DFT results

## a free-standing (-111) film of 5 cation layers cut from monoclinic (P21/c) ZrO2, with 6 H2O taken up on each face per 44 Å² cell
PBEsol on r2SCAN+rVV10 geometries results
remark: not checked against measurements; some molecules are loosely bound and turn easily; sensitive to the arrangement of H
abs(E_vac(top face) − E_vac(bottom face)): 0.01 eV

## free-standing (001) slab of tetragonal (P42/nmc) HfO2 with 6 cation layers, 2 adsorbed H2O per face per 25 Å² surface unit cell, indices based on a 3.6 × 3.6 × 5.2 Å unit cell
LDA on r2SCAN+rVV10 geometries results
remark: not checked against measurements; the film left that phase as it relaxed, and what it became depends on the search; sensitive to the arrangement of H
abs(E_vac(top face) − E_vac(bottom face)): 0.83 eV

## antipolar o-Hf0.5Zr0.5O2 (100) film (Pbca, freestanding, 6 cation layers thick), 4 H2O adsorbed on each side of the slab per 27 Å² cell, Hf and Zr on alternating planes, indexed to a 10.0 × 5.2 × 5.1 Å bulk cell
r2SCAN on r2SCAN+rVV10 geometries results
remark: not checked against measurements; some molecules are loosely bound and turn easily; sensitive to the arrangement of H
abs(E_vac(top face) − E_vac(bottom face)): 0.01 eV

## 10-cation-layer free-standing (110) slab of NaCl-type MgO (Fm-3m), 2×2 in-plane cell, uptake of 5 H2O per face per 50 Å²
PBEsol on r2SCAN+rVV10 geometries results
remark: not checked against measurements; some molecules are loosely bound and turn easily; sensitive to the arrangement of H
abs(E_vac(top face) − E_vac(bottom face)): 0.00 eV

## a free-standing (101) film of 4 cation layers cut from anatase (I41/amd) TiO2, 2×1 cell, with 2 × (O replaced by NH) on each face per 39 Å² cell
r2SCAN+rVV10 results
remark: not checked against measurements; sensitive to the arrangement of H
abs(E_vac(top face) − E_vac(bottom face)): 0.01 eV
ΔIP vs. bare film (bulk VBM reference, mean of both surfaces): -1.30 eV

## β-Ga2O3 film (C2/m phase, (-201) orientation, free-standing, 6 cation layers), 2 HCl adsorbed per side per 45 Å², (2×1) surface unit cell, indices of the 12.2 × 3.0 × 5.8 Å bulk cell
r2SCAN on r2SCAN+rVV10 geometries results
remark: not checked against measurements; sensitive to the arrangement of H
abs(E_vac(top face) − E_vac(bottom face)): 0.00 eV

## a free-standing (10-10) film of 12 cation layers cut from α (corundum, R-3c) Al2O3, indexed on a 4.8 × 4.8 × 13.0 Å cell, with 6 H2O taken up on each face per 62 Å² cell
LDA on r2SCAN+rVV10 geometries results
remark: not checked against measurements; sensitive to the arrangement of H
abs(E_vac(top face) − E_vac(bottom face)): 0.00 eV